Computed values

DFT (r2SCAN) gives GaSiO3 (P-31m) (at 300 K) a κL ∥ a (within one 100 nm grain) of 18 W m-1 K-1, a b-axis lattice thermal conductivity of a single 100 nm grain of 18 W m-1 K-1 and a c-axis κph within one 100 nm crystallite of 6.8 W m-1 K-1. r2SCAN+SOC gives Cd4ZnO5 (No. 160) (remark: The undoped crystal's own electrons and holes change the coefficient by 10 μV/K or more up to 10¹⁹ per cm³ at 300 K, up to 10²⁰ at 600 K and up to 10²⁰ at 900 K, and the second set's often at heavier doping and lower temperature too. Those values, of which some even have their sign reversed, hang on the gap, and on giving electrons and holes the same relaxation time. r2SCAN usually makes a gap too narrow. HSE06 gives these bands a gap of 1.08 eV) a 300 K intrinsic carrier concentration of 5.4e+17 cm^-3, a 600 K intrinsic carrier concentration of 5.3e+18 cm^-3 and a 900 K intrinsic carrier concentration of 1.7e+19 cm^-3.